Calculated properties

GGA-PBEsol predicts that Ni substituting for V (7-fold site) in V5S4 (I4/m) (1 in 15) has a substitution energy of 1.30 eV.
DFT-LDA predicts that Cl on the S site (next to 1 Cu and 3 In) in copper indium disulfide (R3m, No. 160) (1 in 14) (remark: doubtful: it includes the strain energy of another functional's geometry) has a substitution energy of 1.00 eV.
r²SCAN+D3(BJ) gives P on the Se site (site 7 of 7) in ZrPt3TeSe7 (P3m1, No. 156) (1 in 21) a substitution energy of 0.18 eV.
r²SCAN+rVV10 gives Fe substituting for W in TiNbWAl5 (P4/mmm) (1 in 4) a substitution energy of -0.78 eV.
rVV10 predicts that Br on the Te site (next to 1 Mo and 2 Nb) in Mo3NbSe6Te2 (P1, No. 1) (1 in 4) (remark: doubtful: it relaxed to a cell whose proportions differ from the given one's by over 8%) has a substitution energy of -1.30 eV.
PET-OMAD-S (machine-learned potential) gives Ge substituting for Si (next to 8 Mo and 2 Si) in tetragonal Mo5Si3 (I4/mcm) (1 in 18) a substitution energy of 0.92 eV.
r2SCAN meta-GGA predicts that Cr substituting for Ge (site 2 of 2) in Ge3N4 (P31c) (1 in 12) has a substitution energy of -0.05 eV.
HSE06 hybrid DFT predicts that Cu on the Cd site in CdMg3Se4 (P-43m, No. 215) (1 in 8) (remark: doubtful: it includes the strain energy of another functional's geometry) has a substitution energy of 1.94 eV.
DFT-LDA predicts that P on the O site (next to 4 Sn) in a sheet of CuSn3O4 (1 in 16) (remark: doubtful: it includes the strain energy of another functional's geometry) has a substitution energy of 5.48 eV.
HSE06 hybrid DFT predicts that Zn substituting for Pd (11-fold site) in Pd2P (P31m) (1 in 18) has a substitution energy of 0.91 eV.
HSE06 hybrid DFT gives Co substituting for Al in B2 IrAl (Pm-3m) (1 in 16) (remark: doubtful: it includes the strain energy of another functional's geometry) a substitution energy of 0.91 eV.
PET-OMAD-S (machine-learned potential) predicts that Nb on the Si site in B20 nickel monosilicide (1 in 16) has a substitution energy of -0.11 eV.
PET-OMAD-S (machine-learned potential) predicts that Mg on the In site in Ga3In2As4Sb (F222, No. 22) (1 in 6) has a substitution energy of -0.31 eV.
r2SCAN meta-GGA gives Cu on the Ni site in AlNiPdHf (P6_3mc, No. 186) (1 in 8) a substitution energy of 0.43 eV.
HSE06 hybrid DFT predicts that Ag on the Pd site (site 4 of 7) in Pd7Pt5 (Cm, No. 8) (1 in 21) has a substitution energy of 0.08 eV.
r2SCAN meta-GGA predicts that Li on the Hg site in HgCd2Se3 (Imm2, No. 44) (1 in 5) (remark: doubtful) has a substitution energy of -1.03 eV.
AM05 predicts that W on the Mo site in thallous molybdate (C2, No. 5) (1 in 4) (remark: doubtful: it includes the strain energy of another functional's geometry) has a substitution energy of -0.03 eV.
r2SCAN meta-GGA predicts that Fe on the vanadium site (site 2 of 2) in AuV4C2S (P-6m2, No. 187) (1 in 16) has a substitution energy of 2.06 eV.
r²SCAN+SOC predicts that Bi on the Zr site (site 1 of 2) in TaZr4Hf3N8 (R-3m, No. 166) (1 in 8) has a substitution energy of 7.17 eV.
GGA-PBEsol gives Sn on the Mn site (site 1 of 2) in TiMn2CoO6 (R3, No. 146) (1 in 8) (remark: doubtful: two programs disagree under PBEsol) a substitution energy of 1.24 eV.
DFT-LDA predicts that Ru substituting for Cu in chalcopyrite CuBSe2 (I-42d) (1 in 8) (remark: doubtful: it includes the strain energy of another functional's geometry) has a substitution energy of 2.78 eV.
DFT-LDA predicts that In on the Pb site in scrutinyite (plumbic oxide) (1 in 8) has a substitution energy of 0.18 eV.
r²SCAN+SOC predicts that Ru substituting for In in wurtzite InP (P63mc) (1 in 24) (remark: doubtful: it includes the strain energy of another functional's geometry) has a substitution energy of 1.91 eV.
r2SCAN meta-GGA predicts that Zr on the Sr site in strontium metasilicate (Pm-3m, No. 221) (1 in 8) has a substitution energy of 4.60 eV.
DFT-LDA gives Al on the Zn site in ZnMgS2 (Pmn2_1, No. 31) (1 in 16) (remark: doubtful: it includes the strain energy of another functional's geometry) a substitution energy of 1.10 eV.
GGA-PBEsol predicts that Pb on the Sn site in BiSn4La3 (I4/mcm, No. 140) (1 in 16) has a substitution energy of 0.33 eV.
SevenNet-l3i5 (machine-learned potential) gives Hg on the Zn site in GaZnHf4N2 (P-6m2, No. 187) (1 in 4) a substitution energy of 0.09 eV.
BLYP gives Au on the Ru site in Al2CuIrRu2 (P4/mmm, No. 123) (1 in 8) (remark: doubtful: it includes the strain energy of another functional's geometry) a substitution energy of -0.21 eV.
r2SCAN meta-GGA gives Fe on the Si site in trimanganese silicide (Fm-3m, No. 225) (1 in 8) (remark: doubtful: the cells may be in different spin or electronic states, so their differences needn't come from the stated change) a substitution energy of -0.92 eV.
r2SCAN meta-GGA predicts that Ni on the Co site in CoRuZrSc (F-43m, No. 216) (1 in 8) (remark: doubtful: the cells may be in different spin or electronic states, so their differences needn't come from the stated change) has a substitution energy of -1.60 eV.
MACE-MPA-0 (machine-learned potential) predicts that Pt on the Cu site in CuAg5 (P-3m1, No. 164) (1 in 4) has a substitution energy of -0.48 eV.
r2SCAN meta-GGA gives Ga on the In site (site 1 of 3) in In6Pd (P4/mmm, No. 123) (1 in 24) a substitution energy of 0.24 eV.